DFT results

Within HSE06 on r2SCAN+rVV10 geometries, wurtzite AlN with a nitrogen vacancy at a 180° domain wall on the (21-30) plane (IDB*-type boundary kinked every 2½ cells, advancing by displacement of its kinks, defect in the +3 charge state, 82 Å² of wall per defect) (remark: not checked against measurements; uncorrected for its images' field, which can attract the wall) is found to have an Ea for the wall step through the defect, easier direction of 0.568 eV, an energy barrier for the DW to step through the point defect, hard direction of motion of 0.577 eV, an overall barrier to wall passage through the defect, lower-barrier direction of 1.598 eV and a largest overall uphill energy for the domain wall to get past the defect, harder of the two directions of 2.060 eV.

the gas-phase dissociative electron attachment e⁻ + BH(NMe2)2 → BH(NMe2) + NMe2⁻ was studied in PBE0-D3(BJ)//ωB97X-D3(BJ) (remark: not checked against measurements), where its reaction threshold energy from thermochemistry at 0 K equals 4.24 eV.

Within PBEsol + Landauer transport, the θ-CuAl2/F/θ-CuAl2 stack ((110) leads, Al-terminated bottom lead, Al2-terminated top lead, 8.2 F atoms/nm²) (stacking from bottom to top, close-packed rows parallel) (remark: the same calculation in r2SCAN missed its lab check on sharp joins of pure metals; an idealized interface) is found to have a resistance-area product of 1.13 fΩ m², a mean electron reflection probability of 51.0 % and an area-normalised Landauer conductance, G/A of 0.4526 ×10¹⁵ S/m².

Within LAK on r2SCAN geometries, an O atom (bonded to 2 Ga and 1 Zn; 3.47 Å from the defect) at an O vacancy (charge +2; the missing O was bonded to 1 In and 3 Zn; nearest metals Zn at 2.1 Å, In at 2.2 Å, Zn at 2.7 Å, Zn at 2.8 Å and Ga at 3.3 Å) in amorphous InGaZnO4 of low density (5.53 g/cm³) (remark: such values missed their lab check; a learned potential made the glass; the sign means little, as η is near 1) is found to have a C_Q (e²qQ/h) of ¹⁷O of 4.73 MHz.

Within r2SCAN ΔSCF, an In atom (neighbours O at 2.06, 2.09, 2.17 and 2.20 Å; H at 1.94 and 1.97 Å; nearest metal Zn at 3.02 Å; 1.92 Å from the defect) at an O vacancy holding two H (charge 0; as two H on metals; the missing O was bonded to 4 In; nearest metals In at 1.9 Å, In at 2.2 Å, In at 2.4 Å, In at 2.4 Å and Ga at 3.4 Å) in amorphous phase of In-Ga-Zn-O with 3:1:2 cation stoichiometry (remark: not checked against measurements; a learned potential made the glass) is found to have an In 3d core-level binding energy shift relative to the In average in the defect-free film of -0.08 eV.

yttrium- and silicon-doped Pca2_1 ZrO2 with the two dopants on 6.25% and 3.12% of the cation sites respectively and 1.56% of the O sites vacant for charge compensation (σ = 0, Zr29Y2SiO63 SQS (one configuration), homogeneous P reversal through Pbcm, O anions traversing the metal planes) was studied in DFT (PBEsol) (remark: the same calculation in r2SCAN+rVV10 missed its lab check; real films switch at far lower fields), where its theoretical intrinsic coercivity from the steepest slope of the polarization-reversal path, forward equals 17.8 MV/cm and its intrinsic coercive field from the maximum slope of the switching path, backward equals 18.7 MV/cm.

Within HSE06-D3(BJ)//r2SCAN+rVV10, the reaction Ge (adatom) + Si (top layer) → Ge (top layer) + Si (adatom) (an adatom's exchange into the top layer) on clean Si(001)-2×1 (2.36 nm² cell) (remark: not checked against measurements; a bare dimer is flat rather than buckled in some state; a structure isn't fully relaxed; its electronic state is in doubt; the path was followed in a higher electronic state) is found to have an Ea of 0.83 eV and a reverse barrier height Eb,rev of 0.35 eV.

Within ωB97X-D3(BJ), gaseous GaH3(PMe3) (name: trihydrido(trimethylphosphine)gallium) is found to have an energy of zero-point vibrations of 3.685 eV.

the gas-phase reaction BiI → Bi + I was studied in PBE0-D3(BJ) (remark: not checked against measurements; spin-orbit coupling is treated only roughly), where its bond dissociation enthalpy at 298 K equals 207.6 kJ mol⁻¹ and its reaction entropy at 298 K and 1 bar equals 94 J/(mol K).

the second transition state in the aqueous cleavage of the Si-H bond of SiH2(GeH3)-H (a cluster model of SiGe) by HF2⁻ (3 further explicit waters, etchant at 1 mol/L, associative path; at this point: Si-H breaks and H transfer) was studied in B3LYP-D4/C-PCM, where its d(Si–H) for the bond to the leaving group equals 1.819 angstrom and its imaginary-mode frequency νi (magnitude) equals 461 1/cm.

Within r2SCAN+rVV10, the reaction Hf* + 4 F* + 4 Hhfac(g) → Hf vacancy + Hf(hfac)4(g) + 4 HF(g) at a top Hf atom (originally bonded to already come out onto the surface, 6.3 Å from its site, and has 6 F) on F-terminated m-HfO2(-111) (18.3 F nm⁻²) (1.31 nm² supercell with the surface rebuilt) (remark: this method missed its lab check on which materials etch; the surface has many rebuilt forms, and lower ones may exist; the surface is metastable, as it has a lower form) is found to have an overall reaction energy per atom removed of 2.13 eV.

Within rev-vdW-DF2//r2SCAN+rVV10, isopropoxodimethylaluminium adsorbed on TiN(111), with a full layer of O in the places of the next N, and H on one O in three (0.93 nm² cell) (remark: not checked against measurements) is found to have a molecular E_ads, negative for exothermic adsorption of -0.62 eV.

the gas-phase ligand-exchange reaction In(CH3)3 + SiH3N(CH3)2 → In(N(CH3)2)(CH3)2 + SiH3CH3 was studied in PBE0-D3(BJ)//ωB97X-D3(BJ) (remark: not checked against measurements), where its enthalpy of the singlet transition state relative to the separated reactants at 298 K equals 54.9 kJ mol⁻¹.

Within B2GP-PLYP-D3(BJ)//ωB97X-D3(BJ), gaseous CrBr3 (name: chromium tribromide) (remark: not checked against measurements; a ground state's spin is unsure) is found to have an adiabatic ionization energy (AIE) of 10.08 eV.

An O atom (neighbours Zn at 1.98 Å (which has 4 O), Zn at 2.00 Å (4 O), Zn at 2.06 Å (4 O), In at 2.17 Å (5 O); 2.73 Å from the defect) at an O vacancy (charge 0; the missing O was bonded to 3 In; nearest metals In at 1.8 Å, In at 1.9 Å, In at 2.7 Å, Zn at 3.0 Å and Zn at 3.3 Å) in amorphous oxide of In and Zn in the atomic ratio 1:1 was studied in r2SCAN with half a core hole (remark: such values missed their lab check; a learned potential made the glass), where its O K-edge XANES onset shift (same atom, with defect minus without) equals -0.24 eV and its O K-edge NEXAFS centroid shift referenced to the same atom without the defect equals -0.15 eV.

Within RPA+rSE@PBEsol//r2SCAN+rVV10, SiMe3(NMe2) adsorbed on Si(111), with one H on each top Si atom (molecular adsorption, coverage 0.87 nm⁻²) (remark: not checked against measurements) is found to have an adsorbate binding energy Eb (more negative = stronger binding) of -0.37 eV.